DFT results

crystal & space group & case & functional & remark & result & observed \\
\hline
Al₄W & #1 & cobalt substitutional on aluminum (site 5 of 7), site fraction 1/24 & DFT (r2SCAN) & - & average DOS within approximately ±0.4 eV of the Fermi level 0.387 states/eV per atom & - \\
Zn₄CaBaO₆ & #12 & - & vdW-DF2 & doubtful: it includes the strain energy of another functional's geometry & formation energy per atom -2.09 eV/atom & - \\
RuSrSi₃(100) slab & #107 & 6.3 Å thick & DFT (r2SCAN) & - & nearest-neighbor distance averaged over all atoms 2.542 angstrom; slab thickness d between the centres of the outermost atoms 4.440 angstrom; closest atom–atom distance 2.304 angstrom & - \\
Mg2Cd3S4Se & R3m & (11-20) surface, 4.1 Å film & hybrid DFT (HSE06) & - & ionisation energy 6.61 eV & - \\
Ga₃In₅As₈ & #156 & neutral antisite gallium on the indium sublattice (site 3 of 3), relative to the pure elements, supercell of 32 atoms & DFT (r2SCAN) & - & formation energy E_f -0.06 eV & - \\
IrSr₂O₃(100) slab & #71 & 3.6 Å thick & hybrid DFT (HSE06) & doubtful: it includes the strain energy of another functional's geometry & surface formation energy 0.93 J m-2 & - \\
In₂Au₈Ge & #71 & - & DFT-PBEsol & - & cell volume per atom 18.7 A^3/atom & - \\
Sn₄Au₂Pd(110) slab & #12 & 11.7 Å thick & DFT-PBEsol & doubtful: this method may have relaxed the cell to another structure than the given one & vacuum work function 4.41 eV & - \\
AuAgSb₂Te₂ & #8 & - & HSEsol+SOC & - & cell volume per atom 27.0 A^3/atom & - \\
Ba4GeBr4 & C2/m & (001) surface, 10.0 Å film & hybrid DFT (HSE06) & - & computed energy band gap 1.06 eV & - \\
Ca2Zn4Ga3Si & P-4m2 & - & DFT (r2SCAN) & - & cell parameter a 4.148 angstrom; c-axis lattice parameter 10.77 angstrom & - \\
SnSi6Ge5 & P1 & - & mBEEF & doubtful: it includes the strain energy of another functional's geometry & formation energy referenced to the P21 phases of SiGe and SnSi 16.70 meV atom⁻¹ & - \\
In₂AuPd₂(100) slab & #127 & 7.4 Å thick & DFT (r2SCAN) & - & average DOS within approximately ±0.2 eV of the Fermi level 0.361 states/eV per atom & - \\
VTiHf₂N₄(11-20) slab & #166 & 6.2 Å thick & DFT (r2SCAN) & - & vacuum work function 3.19 eV & - \\
Ni₁₂Pd₂Ge₇ & #174 & neutral vacant germanium site (site 1 of 3), relative to the pure elements, supercell of 42 atoms & r²SCAN+rVV10 & - & formation energy E_f 2.73 eV & - \\
SnAu₃La₃Mg₂ & #38 & - & BEEF-vdW & - & average DOS within approximately ±0.4 eV of the Fermi level 0.684 states/eV per atom & - \\
TeSe₂ & - & chlorine substitutional on selenium in a sheet, site fraction 1/24 & DFT-PBEsol & - & net spin magnetic moment per cell 1 Bohr magnetons; highest spin magnetic moment among all atomic sites 0.387 Bohr magnetons & - \\
Y₂CI₂ & - & sheet & DFT (r2SCAN) & - & cell parameter a 3.877 angstrom; thickness t measured between outermost atomic centres 6.933 angstrom & - \\
β-Si₃N₄ & #176 & - & DFT (r2SCAN) & - & conduction-band effective mass 0.49 m₀ & Si3N4 (amorphous): electron mass = 0.5 m_e (film, approximate value) \\
PtTa(100) slab & #51 & 16.1 Å thick & DFT-PBEsol & - & surface formation energy 2.48 J m-2 & - \\
Pt₃Fe₂Mo(110) slab & #123 & 5.7 Å thick & DFT-PBEsol & - & vacuum work function 5.01 eV & - \\
Pd₆PtCr & #123 & gold substitutional on platinum, site fraction 1/4 & DFT (r2SCAN) & doubtful & net spin magnetic moment per cell 8.534 Bohr magnetons & - \\
CrMnPd6 & P4/mmm & Re substituting for Mn, 1 in 4 & DFT (r2SCAN) & - & cell parameter a 3.895 angstrom; c-axis lattice parameter 7.792 angstrom; mean distance between the dopant and its 12 nearest neighbours 2.716 angstrom; ΔV_atom/V_atom -0.096 % & - \\
Sn₃In₅Au₄ & #8 & gallium substitutional on indium (site 3 of 5), site fraction 1/15 & DFT (r2SCAN) & - & average DOS within approximately ±0.4 eV of the Fermi level 0.324 states/eV per atom & - \\